Computed values

- YBiAl2O6 in R32: MACE-MPA-0 (machine-learned potential) energy of formation -2.8 eV/atom
- Pb5STe4 in I4/mmm, biaxially strained by +1% in the (001) plane: HSE06 calculated band gap 0.8 eV
- Co3Mn3AsP2 in P-62m, strained +6.75% in shear between [1-100] and [11-20]: PBE density of states at the Fermi level 0.463 states/eV per atom, spin polarisation near the Fermi level -40.84 %, largest spin moment on one atom 2.908 μB, energy relative to the unstrained cell 14.91 meV/atom, shear stress 5.932 GPa
- GaInPAs in P3m1, +1% equibiaxial strain in (11-20), other strain components zero: r2SCAN+D4 calculated smallest direct gap 0.607 eV